Calculated properties

At the r²SCAN level, a Ga atom (with a share of the trapped electrons; neighbours O at 1.85, 1.85 and 1.87 Å; nearest metal Zn at 2.55 Å; 1.63 Å from the defect) at an O vacancy (charge 0; the missing O was bonded to 1 Ga and 2 Zn; nearest metals Zn at 1.4 Å, Zn at 1.6 Å, Ga at 1.6 Å, Zn at 3.5 Å and Ga at 3.6 Å) in low-density a-InGaZnO₄ model with ρ = 5.24 g·cm⁻³ (remark: such values missed their lab check; a learned potential made the glass) shows a NQCC C_Q for Ga-71 of 9.9 MHz and an asymmetry parameter η of the electric field gradient tensor of 0.34.